Simulation summary

[r2SCAN] IrPt2 in P-3m1, (10-10) surface, 21.5 Å film: work function = 5.5 eV
[LDA] CaScS2 in R-3m, neutral V_Sc, 28-atom cell: density of states within about 0.4 eV of the Fermi level = 0.350 states/eV per atom
[r2SCAN] ZrTi2TaGe2 in P4mm: density of states within about 0.4 eV of the Fermi level = 0.664 states/eV per atom, shear modulus (Hill average) = 76.20 GPa, Young's modulus (Hill average) = 196.3 GPa, elastic constant C11 = 210.3 GPa, elastic constant C12 = 140.4 GPa, elastic constant C13 = 96.25 GPa
[r2SCAN] GaAlP2 in R-3m, (11-20) surface, 5.8 Å film: surface energy = 1.1 J/m2
[SG4] La9Co2Sn3 in P-3m1, neutral V_La (14-fold site), 28-atom cell: density of states within about 0.4 eV of the Fermi level = 0.918 states/eV per atom
[vdW-DF-cx] Hf2TiN in Immm, (100) surface, 11.3 Å film: density of states within about 0.2 eV of the Fermi level = 0.918 states/eV per atom
[HSE06+D3] Hf3ZrS2Se6 in Pm, sheet, 2 layers: calculated smallest direct gap = 1.312 eV
[LDA] Ta2NbWC2 in P3m1, (11-20) surface, 6.2 Å film (remark: doubtful: it includes the strain energy of another functional's geometry): surface energy = 4.0 J/m2
[PET-OMAD-S (machine-learned potential)] Ti3Mo2Si3C8 in P3m1: elastic constant C44 = 37.67 GPa, Poisson's ratio (Hill average) = 0.344
[PBEsol] KIrF6 in R-3m: volume = 15 Å³/atom
[HISS] YSc2GaN in P4/mmm, neutral B interstitial, 30-atom cell: density of states within about 0.4 eV of the Fermi level = 0.321 states/eV per atom
[optB88-vdW] NbWSe4 in Cm: density of states within about 0.4 eV of the Fermi level = 0.415 states/eV per atom
[rVV10] Hf2Pt2S3Se5 in P3m1, Sc substituting for Hf (site 2 of 2), 1 in 8: substitution energy = -0.4 eV
[PBEsol] Au3Sn2 in Fdd2, (100) surface, 8.6 Å film: surface energy = 0.7 J/m2
[optB86b-vdW] VWSn in I4/mmm, Ta substituting for V, 1 in 10 (remark: doubtful: it includes the strain energy of another functional's geometry): substitution energy = 0.3 eV
[r2SCAN+rVV10+SOC] Cd2HgTe3 in Cc, Al substituting for Hg, 1 in 6 (remark: doubtful: it includes the strain energy of another functional's geometry): substitution energy = 0.1 eV